Simulation summary

| Crystal | Space group | System | Theory | Calculated bandgap [eV] |
|---|---|---|---|---|
| BaCaAsBr | R$\bar{3}$m, rhombohedral | - | M11-L | 2.3 |
| MgYGaO4 | Imma | - | r2SCAN meta-GGA | 3.3 |
| Hf2TaNbC4 | P2/m | - | HSE06 hybrid DFT | 0.0 |
| CsKAsH | P3m1, trigonal | fixed CsKPH cell | B1WC | 1.8 |